DFT results

An In atom (bonded to 5 O; to 6 O without the defect; 3.68 Å from the defect) at interstitial H (charge -1; as a hydroxyl; nearest metals Ga at 2.1 Å, Ga at 2.3 Å, In at 2.4 Å, Zn at 2.7 Å and Zn at 3.2 Å) in a-InGaZnO (In:Ga:Zn = 2:3:1) was studied in LAK on r2SCAN geometries (remark: such values missed their lab check, which had only other elements; a learned potential made the glass; the structure isn't a minimum in HSE06; metals trap two of the electrons, and in HSE06 such forms are almost never as stable as charge +1; the sign means little, as η is near 1), where its quadrupole coupling C_Q of ¹¹⁵In equals 263 MHz.
Within r²SCAN, an added Ca atom in a-TiO2 (charge state q = +2, lowest-energy site per supercell, averaged over supercells) (remark: this method missed its lab check; a learned potential made the glass) is found to have a distance from Ca to its nearest atom of 2.22 Å.
Within r²SCAN, an O atom (bonded to 3 In and 1 Zn; 3.68 Å from the defect) at interstitial H (charge -1; as a hydroxyl; nearest metals In at 2.6 Å, In at 3.0 Å, In at 3.0 Å, In at 3.3 Å and In at 3.3 Å) in amorphous In-Zn oxide (In:Zn = 5:1) (remark: such values missed their lab check; a learned potential made the glass; the structure isn't a minimum in HSE06; it may ionize in a larger cell; metals trap two of the electrons, and in HSE06 such forms are almost never as stable as charge +1; includes a lasting rearrangement of the glass) is found to have a quadrupole coupling C_Q of ¹⁷O of -2.95 MHz and a field-gradient asymmetry η of 0.16.
KNbO3 crystallized in a perovskite lattice (epitaxial (110) film, 0% in-plane biaxial strain, R3m symmetry, axes a_pc ≤ b_pc) was studied in PBEsol (remark: not checked against measurements; one mode may be slightly unstable), where its lattice constant a equals 4.005 Å, its lattice constant b equals 4.007 Å, its lattice constant c equals 4.005 Å, its volume per formula unit equals 64.26 Å³, its mean bond angle at the anions that join octahedra equals 171.8 degrees and its largest deviation of a cell angle from 90° equals 0.1 degrees.
Within harmonic transition-state theory on optB88-vdW//rev-vdW-DF2, the reaction Ni(Me-amd)* → Ni* + Me-amd* on Al-terminated NiAl(100) (Me-amd: N,N'-dimethylacetamidinate) (remark: the same calculation in rev-vdW-DF2 missed its lab check on barriers; an earlier saddle may be higher) is found to have a log10 of the forward rate constant in s⁻¹ (200 °C) of 7.2, a log10 of the forward rate constant in s⁻¹ (300 °C) of 8.3, a log10 of the forward rate constant in s⁻¹ (400 °C) of 9.0 and a log10 of the backward rate constant in s⁻¹ (300 °C, per site at unit coverages) of 5.2.
the reaction Ni(CH2CHCH2)(Cp)* → Ni(CH2CHCH2)* + (Cp)* on Si-terminated NiSi2(111) precovered with 5.2 CH3 per nm² (supercell area of 1.15 nm²) was studied in harmonic transition-state theory on RPBE//rev-vdW-DF2 (remark: DFT didn't follow the whole path; may be too fast, as any rise to the separated fragments isn't counted), where its log10 of the reaction probability per collision from the gas (300 °C, if the layer doesn't block it) equals -21.9.
MoH on (110)-oriented tetragonal MoSi2 with a mixed Mo/Si terminating layer was studied in r2SCAN+rVV10//rev-vdW-DF2 (remark: the same calculation in rev-vdW-DF2 missed its lab check), where its formation energy (against Mo(s) and H2(g)) equals 1.39 eV.
Within r²SCAN, an O atom (bonded to 4 In; 3.10 Å from the defect) at an O vacancy holding one H (charge +1; as H on metal; the missing O was bonded to 4 In; nearest metals In at 2.0 Å, In at 2.4 Å, In at 2.5 Å, In at 2.6 Å and In at 3.4 Å) in amorphous In2O3 (remark: such values missed their lab check; a learned potential made the glass) is found to have a quadrupole coupling C_Q of ¹⁷O of -1.74 MHz and a field-gradient asymmetry η of 0.60.
Within PBEsol ΔSCF on r2SCAN+rVV10 geometries, a C atom (in C8H21N2Si; bonded to 3 C and N; C-C 1.52 to 1.53 Å, C-N 1.53 Å) of reacted SiH2(NHtBu)2 (split into C8H21N2Si (on Si) and H (on Si)) on clean Si(100)-p(2×2) with buckled dimers (adsorbate coverage of 0.42 per nm²) (remark: its lab check passed, but had no case like this; other products may be lower) is found to have a core-level C 1s binding energy (from the vacuum level of the adsorbate-free surface, calibrated to one measured line) of 291.59 eV.
Within r2SCAN-D4/SMD//B3LYP-D4, acid hydrolysis of the In–As bond in the InAs cluster model In(OH)2(H2O)-AsH2 by aqueous H3O⁺ (hydrolysis in 1 M etchant with 4 extra explicit solvent waters) (remark: this method missed its lab check; includes the metal's uptake of water; the metal may hold too few waters) is found to have a Gibbs energy of the reactant complex relative to the separated reactants (25 °C) of -51.6 kJ/mol, a Gibbs energy of the first transition state relative to the separated reactants (3 H transfers, 25 °C) of 31.2 kJ/mol, a Gibbs energy of the intermediate relative to the separated reactants (with the bond whole and no new group other than water on the metal, 25 °C) of -14.4 kJ/mol, a Gibbs energy of the second transition state relative to the separated reactants (In-As breaks, 25 °C) of 12.3 kJ/mol and a Gibbs energy of the product complex relative to the separated reactants (25 °C) of -12.5 kJ/mol.
An O atom (of a hydroxyl; neighbours Ga at 2.03 Å (which has 4 O), Ga at 2.10 Å (5 O), Zn at 2.36 Å (5 O); H at 0.981 Å; 0.98 Å from the defect) at interstitial H (charge +1; as a hydroxyl; nearest metals Ga at 2.4 Å, Ga at 2.4 Å, Ga at 2.5 Å, Ga at 2.9 Å and Zn at 3.1 Å) in amorphous Ga-Zn oxide (Ga:Zn = 5:1) was studied in HSE06 ΔSCF on r2SCAN geometries (remark: a learned potential made the glass; without the cell's charged background, about 0.2 eV higher per unit of positive charge), where its core-level O 1s binding-energy shift (relative to its element's mean in the defect-free film) equals 1.37 eV.
F_i at the 90° Si-core Shockley partial in carborundum (SiC) (F-43m, #216) (Burgers vector 1/6⟨112⟩, line along ⟨110⟩, glide plane (111), core structure: glide set, with the double-period reconstruction, one defect per 12.3 Å of line) was studied in r²SCAN (remark: this method missed its lab check in Si), where its binding energy to the dislocation (positive if they attract, charge +1) equals 4.25 eV and its binding energy to the dislocation (positive if they attract, charge -1) equals 2.36 eV.
The reaction O-H* + BH3 → O-BH2* + H2 (first ligand exchange) on hydroxylated m-HfO2(-111) surface with 2.3 nm⁻² terminal and 2.3 nm⁻² bridging OH (cell area 1.31 nm²) was studied in HSE06-D3(BJ)//r2SCAN+rVV10 (remark: not checked against measurements), where its adsorption energy before reaction (negative if bound) equals -2.11 eV.
Sn_6 on clean β-Si3N4(0001) (most favorable adsorption geometry found, cluster unreacted with the surface) was studied in PBEsol (remark: the same calculation in r2SCAN+rVV10 missed its lab check; the program warned about an electronic state; the surface is metastable, as it has a lower form), where its binding energy per atom against free atoms (positive if bound) equals 4.60 eV.
Within r2SCAN on HSE06 geometries, substitutional strontium on the lanthanum site paired with substitutional yttrium on the lanthanum site in hexagonal lanthanum sesquioxide (charge 0, spin 1/2, about C1 symmetry, nucleus: O with 1 Y at 2.24 Å, 1 Sr at 2.45 Å, 2 La at 2.45 to 2.68 Å and 1 O at 2.49 Å, 2.49 Å from the atom with the most spin) (remark: a lower, rearranged state exists; in a test radical the isotropic part was over 25% off the all-electron value) is found to have an isotropic ¹⁷O hyperfine coupling a of -61.2 MHz and an axial ¹⁷O hyperfine coupling b (A∥ = a + 2b) of -59.8 MHz.
Within ωB97X-D3(BJ), the gas-phase reaction between GeCl4 and GeH3 yielding GeCl3 and GeH3Cl by abstraction is found to have a Ge-Cl distance (reacting bond in the first reactant) of 2.11 Å, a Ge-Cl Mayer bond order (reacting bond in the first reactant) of 1.12 and a Hirshfeld charge on the Ge in the first reactant of 0.42 e.
Within detailed balance with unit sticking on RPBE//rev-vdW-DF2, SiH2Br2 adsorbed on the Si-terminated Mo5Si3(110) surface (remark: the same calculation in rev-vdW-DF2 missed its lab check on binding energies) is found to have a log10 of the desorption rate constant in s⁻¹ (200 °C) of 12.0, a log10 of the desorption rate constant in s⁻¹ (300 °C) of 12.8 and a log10 of the desorption rate constant in s⁻¹ (400 °C) of 13.3.
Within TASK on r2SCAN+rVV10 geometries, Se-site-doped 2H-MoSe2 (P63/mmc) with an atomic ratio Te/(Se + Te) of 2.08% (6.7×10²⁰ cm⁻³) (ordered uncharged dopants in a bulk layered crystal, r2SCAN+rVV10-optimized lattice of the undoped material, spin-orbit effects ignored) (remark: not checked against measurements) is found to have an energy of the conduction valley at 0.25 of the way from K to H relative to the band edge (undoped host) of 0.032 eV, a change on doping in the energy of the conduction valley at 0.25 of the way from K to H relative to the band edge of 0.031 eV, a depth of the valence valley at K below the valence band edge (undoped host) of 0.330 eV and a change on doping in the depth of the valence valley at K below the valence band edge of -0.010 eV.
Within PBEsol ΔSCF on r2SCAN geometries, Be on Al's site next to interstitial H in wurtzite AlN (P63mc) (charge 0, atom: N with 1 Be at 1.72 Å and 3 Al at 1.89 Å, 1.7 Å from the defect) (remark: such values missed their lab check) is found to have a core-level N 1s binding-energy shift (relative to the perfect crystal) of -0.18 eV.
oxygen vacancy near the GeO2/Ge(001) interface (5.1 Å into the amorphous GeO2 from interface 2, total charge 0, reaction: Ge-Ge + H2O → Ge-OH + H-Ge) was studied in HISS (remark: one path at one site in one model; may include a change elsewhere in the stack; not checked against measurements), where its forward barrier equals 0.72 eV, its reverse barrier equals 1.69 eV and its reaction energy (final less initial state) equals -0.97 eV.
A Si atom (bonded to 3 C at 1.89 to 1.95 Å and 1 Si at 2.51 Å; 1.5 Å from the defect's centre; 1.1 Å into the 4H-SiC from the interface) at an O vacancy (charge 0; 0.3 Å into the amorphous SiO2 from the interface) in a stack of SiO2/4H-SiC(1-100) stack was studied in PBEsol ΔSCF on HSE06 geometries (remark: atoms' shifts narrowly missed their lab check; one small model of the interface; the frozen core made Si's shifts 12% too large in test molecules), where its core-level Si 2p binding-energy shift (relative to the mean line inside the 4H-SiC without the defect) equals 0.05 eV, its initial-state part of the Si 2p shift (relative to the mean line inside the 4H-SiC without the defect) equals 0.14 eV and its final-state (screening) part of the Si 2p shift (relative to the mean line inside the 4H-SiC without the defect) equals -0.09 eV.
Within HSE06 (partly with r2SCAN force constants) + T-matrix and Boltzmann transport, substitutional chromium on the indium site in zinc-blende indium monophosphide (neutral defect with 3 unpaired electrons, concentration 1 × 10²⁰ cm⁻³) (remark: the same calculation in r2SCAN missed its lab check; leaves out scattering by the defect's spin or reorientation; rough, as its electronic state depends on the k-points; rough, as an atom is too loosely held to be harmonic) is found to have a mean phonon-defect scattering rate from the mass change alone (0.5 THz) of 0.013 ns⁻¹, a mean phonon-defect scattering rate from the mass change alone (1 THz) of 0.25 ns⁻¹, a mean phonon-defect scattering rate from the mass change alone (1.5 THz) of 1.8 ns⁻¹, a mean phonon-defect scattering rate from the mass change alone (2 THz) of 9.9 ns⁻¹ and a mean phonon-defect scattering rate from the mass change alone (3 THz) of 57 ns⁻¹.
Mg-alloyed rock-salt BaO containing 2 Mg in place of Ba per 16 formula units (quasi-random site occupation (one cell), zero-stress geometry) was studied in r2SCAN+rVV10 (remark: not checked against measurements), where its energy relative to 0.875 rock-salt BaO + 0.125 rock-salt MgO equals 205.2 meV per formula unit.
Within HSE06 on r2SCAN geometries, a Ga atom (bonded to 4 O at 1.83 to 1.87 Å) in amorphous oxide of In and Ga in the atomic ratio 1:2 (defect-free, melt-quenched sample 4) (remark: such values missed their lab check; a learned potential made the glass; the sign means little, as η is near 1) is found to have a quadrupole coupling C_Q of ⁷¹Ga of 12.2 MHz.